Simulation summary

At the r2SCAN level, tetragonal AgAcS2 (space group P-421m, No. 113) shows a bandgap (r2SCAN, SOC not included) of 1.67 eV. According to r2SCAN, hexagonal ZnMg8N6 (space group P63/mcm, No. 193) has a bandgap (r2SCAN, SOC not included) of 1.53 eV. At the r2SCAN level, LiSr2CuN2 (space group P42/mnm) shows a bandgap (r2SCAN, SOC not included) of 0.54 eV. According to r2SCAN, rhombohedral MgLa2GeO6 (space group R-3, No. 148) has a bandgap (r2SCAN, SOC not included) of 4.88 eV. At the r2SCAN level, orthorhombic ZnMgCs2As2 (space group Ibam, No. 72) shows a bandgap (r2SCAN, SOC not included) of 0.95 eV. At the r2SCAN level, orthorhombic Pb3O4BF (space group Pbcm, No. 57) shows a bandgap (r2SCAN, SOC not included) of 2.62 eV. At the r2SCAN level, triclinic C20H34N4O4S2 (space group P-1, No. 2) shows a bandgap (r2SCAN, SOC not included) of 3.36 eV. According to r2SCAN, C11H12ClF3N2O2RuS (space group P-1) has a bandgap (r2SCAN, SOC not included) of 2.84 eV. According to r2SCAN, monoclinic LaCN2Br (space group P21/m, No. 11) has a bandgap (r2SCAN, SOC not included) of 3.62 eV. According to r2SCAN, orthorhombic ZnBa2As2 (space group Ibam, No. 72) has a bandgap (r2SCAN, SOC not included) of 0.92 eV. According to r2SCAN, orthorhombic SrBaP2O7 (space group Pnma, No. 62) has a bandgap (r2SCAN, SOC not included) of 5.89 eV. At the r2SCAN level, Cs2CdZrS4 (space group Fddd) shows a bandgap (r2SCAN, SOC not included) of 3.44 eV. According to r2SCAN, tetragonal MgNa2GeSe4 (space group I-42m, No. 121) has a bandgap (r2SCAN, SOC not included) of 1.98 eV. At the r2SCAN level, monoclinic SrS4O13 (space group C2/c, No. 15) shows a bandgap (r2SCAN, SOC not included) of 5.73 eV. According to r2SCAN, trigonal Rb3KC2O6 (space group P-3m1, No. 164) has a bandgap (r2SCAN, SOC not included) of 4.00 eV. According to r2SCAN, Cs2Li4BiAs (space group Pmm2) has a bandgap (r2SCAN, SOC not included) of 0.81 eV. At the r2SCAN level, trigonal AgC2N3 (space group P3121, No. 152) shows a bandgap (r2SCAN, SOC not included) of 3.52 eV. According to r2SCAN, triclinic C6H4CuN5 (space group P-1, No. 2) has a bandgap (r2SCAN, SOC not included) of 1.90 eV. At the r2SCAN level, hexagonal CaTlP3O9 (space group P-6c2, No. 188) shows a bandgap (r2SCAN, SOC not included) of 4.79 eV. According to r2SCAN, Na4Br3Cl (space group Pm-3m) has a bandgap (r2SCAN, SOC not included) of 5.27 eV. According to r2SCAN, hexagonal Ba3As2P (space group P-62m, No. 189) has a bandgap (r2SCAN, SOC not included) of 0.64 eV. According to r2SCAN, monoclinic Ca3OSe2 (space group C2/c, No. 15) has a bandgap (r2SCAN, SOC not included) of 3.46 eV. At the r2SCAN level, RbAgZnCl4 (space group P21/m) shows a bandgap (r2SCAN, SOC not included) of 3.62 eV. At the r2SCAN level, monoclinic Sr6AsP2N (space group P21/c, No. 14) shows a bandgap (r2SCAN, SOC not included) of 1.19 eV.